γ-InSe:As (R3m) with 3.12% of Se replaced by As (5.3 × 10^20 cm^-3), bulk layered crystal, periodic array of neutral dopants, site beside 3 In (in its layer's lower half, along z), at the undoped r2SCAN+rVV10 lattice, site symmetry 3m by r²SCAN+rVV10 (remark: not checked against measurements; another form is close in energy, and other methods may prefer it) => Δa/a per unit doping concentration -2.49 Å³, theoretical band gap change due to dopant-induced lattice strain alone -0.113 eV